r²SCAN+rVV10 run on tetragonal indium tin sulfide (In₂SnS) (space group No. 122) finished: nearest neighbours (In–S) = 2.65 Å, nearest neighbours (In–Sn) = 2.77 Å
r²SCAN+rVV10 run on LiCdSb (space group F-43m) finished: nearest neighbours (Cd–Sb) = 2.88 Å, nearest neighbours (Li–Sb) = 2.88 Å
r²SCAN+rVV10 run on monoclinic IrLa₃NSe (space group No. 11) finished: nearest neighbours (La–N) = 2.26 Å, nearest neighbours (La–Ir) = 2.78 Å, nearest neighbours (La–Se) = 3.16 Å
DFT (r2SCAN) run on tetragonal Sr₂Ag₃AuZn₄ intermetallic (space group No. 115) finished: nearest neighbours (Ag–Zn) = 2.58 Å, nearest neighbours (Au–Zn) = 2.61 Å, nearest neighbours (Sr–Ag) = 3.39 Å
r²SCAN+rVV10 run on Sb3Se4 (space group C2/m) finished: nearest neighbours (Sb–Se) = 2.79 Å
DFT (r2SCAN) run on orthorhombic yttrium gallium germanide (Y₄GaGe₃) (space group No. 25) finished: nearest neighbours (Ga–Ge) = 2.61 Å, nearest neighbours (Ge–Ge) = 2.68 Å, nearest neighbours (Y–Ge) = 2.97 Å
DFT (r2SCAN) run on cubic NbFeIrGa intermetallic (space group No. 216) finished: nearest neighbours (Fe–Ga) = 2.66 Å, nearest neighbours (Ir–Ga) = 2.66 Å, nearest neighbours (Nb–Fe) = 2.66 Å
r²SCAN+rVV10 run on orthorhombic cesium silver tin telluride (Cs₂Ag₂SnTe₄) (space group No. 42) finished: nearest neighbours (Sn–Te) = 2.78 Å, nearest neighbours (Ag–Te) = 2.79 Å, nearest neighbours (Cs–Ag) = 3.78 Å
DFT (r2SCAN) run on monoclinic Ta₅Ru₆Sn intermetallic (space group No. 10) finished: nearest neighbours (Ta–Ru) = 2.67 Å, nearest neighbours (Ru–Sn) = 2.69 Å
r²SCAN+U+rVV10 run on K2TlWBr8 (space group P-1) finished: nearest neighbours (W–Br) = 2.53 Å, nearest neighbours (Tl–Br) = 2.86 Å, nearest neighbours (K–Br) = 3.18 Å
DFT (r2SCAN) run on cubic nickel copper phosphide (NiCuP) (space group No. 216) finished: nearest neighbours (Cu–P) = 2.30 Å, nearest neighbours (Ni–P) = 2.30 Å
DFT (r2SCAN) run on ScWFe4 (space group F-43m) finished: nearest neighbours (Fe–Fe) = 2.43 Å, nearest neighbours (Sc–Fe) = 2.85 Å, nearest neighbours (W–Fe) = 2.85 Å